Computed values

- Hg2O12S3Zn2 in #5: r2SCAN+rVV10 net magnetic moment μ 0.00 μB/atom
- anatase titania in #141: HSE06 net magnetic moment μ 0.00 μB/atom